First-principles data

Crystal; Space group; Functional; Remark; Excess of the smallest direct bandgap over the fundamental bandgap at the DD-r2SCANH level [eV]
magnetoplumbite-type strontium dodecaaluminate; -; DD-r2SCANH with spin-orbit coupling; -; 0.00
Sm2Ta2O7Cl2; C2/m, #12; DD-r2SCANH; 4f levels left out; 0.05
Mg2TaN3; C2/c, #15; DD-r2SCANH with spin-orbit coupling; -; 0.77
SrMgTe2; P2/m, #10; DD-r2SCANH with spin-orbit coupling; -; 0.00
B3ON2F; P21, #4; DD-r2SCANH; -; 0.11
SrLa4Al6O16; Pm, #6; DD-r2SCANH with spin-orbit coupling; -; 0.00
β-yttrium(III) fluoride; -; DD-r2SCANH with spin-orbit coupling; -; 0.00
selenious anhydride; I4/m, #87; DD-r2SCANH with spin-orbit coupling; -; 0.08
Ti3MoTe3O2F16; P1, #1; DD-r2SCANH with spin-orbit coupling; -; 0.01
Ge2SiN4; P21/m; DD-r2SCANH with spin-orbit coupling; -; 0.06
Sr2InTaO6; P21/c, #14; DD-r2SCANH with spin-orbit coupling; -; 0.14